Simulation summary

r2SCAN+rVV10 predicts that orthorhombic GaBaN (No. 51) has an absorption of a small sphere in water (400 to 700 nm) of 13 μm²/μm³ and an absorption of a small sphere in water (700 to 1350 nm) of 8.6 μm²/μm³.